DFT results

LaCu (Pm-3m), with the lattice vectors of LaAg / PBEsol / elastic stiffness constant C44 14.89 GPa / Poisson's ratio (Hill) 0.309 / aggregate compressional wave velocity VP 2.946 km/s / shear sound speed (polycrystalline) 1.550 km/s / θD from elastic constants 173.4 K
TaSnS2Se2 (P3m1), biaxially strained by -1.6% in the (0001) plane / optB88-vdW / average volume per atom 23 Å³/atom
NiCuAl6 (P-6m2) / PET-OMat-S (machine-learned potential) / formation energy from the elements -0.1 eV atom⁻¹
AgMo7 (Im-3m) / SevenNet-0 (machine-learned potential) / average volume per atom 16 Å³/atom
PbSrFeBiO6 (F-43m), at 3 GPa / PBEsol (remark: not the ground state) / magnetic moment 0.3 μB per atom
cadmium chloride (R-3m), biaxially strained by +3% in the (0001) plane / PBE+D3(BJ) / average electron effective mass 0.37 m_0
NbSi4C5 (P3m1) / PET-MAD-S 1.6 (machine-learned potential) / bulk modulus B0 204 GPa
HfSn3S8, two-dimensional (2D) nanosheet, biaxially strained in plane by -1% / PBE / ionization energy 6.8 eV